| Formula | Space group | Case | measured | Functional | Result |
|---|---|---|---|---|---|
| PdCo6 | #12 | - | - | MACE-MPA-0 (machine-learned potential) | lowest zone-center optical phonon frequency (negative if imaginary) 129.6 cm^-1 |
| BiY2O2 | #139 | - | - | DFT (LDA) | average volume per atom 19.0 A^3/atom |
| Ge2SiC (11-20) | #156 | film 5.3 angstroms in thickness | - | DFT-PBEsol | density of states within about 0.2 eV of the Fermi energy 0.518 states/eV per atom |
| 2H-GaSb (10-10) | - | film 14.9 angstroms in thickness | GaSb (F-43m): ionisation energy 4.76 eV | PBE+D3(BJ) | ionization energy 4.41 eV |